Simulation summary

tetragonal nickel aluminum oxide Ni₂AlO₄ (space group I4₁/amd) | PBE (remark: not the ground state; doubtful) | electronic DOS in a window of about ±0.4 eV centered on the Fermi energy 0.473 states/eV per atom
trigonal MnHgSeTe (space group P3m1), (112̄0) face, 4.4 Å thick layer | PBEsol (remark: not the ground state) | ionization potential (IP) 4.90 eV
rhombohedral potassium lutetium sulfide (KLuS₂) (space group R3̄m), Sr_K, 14.3% Sr-doped | PBEsol (remark: doubtful) | net spin magnetisation per cell 0.131 Bohr magnetons | largest local magnetic moment (spin contribution) 0.015 Bohr magnetons
rutile VO2 (space group P42/mnm), (100) surface, 13.7 Å film | vdW-DF-cx (remark: doubtful: it includes the strain energy of another functional's geometry) | E_surf 0.97 J/m2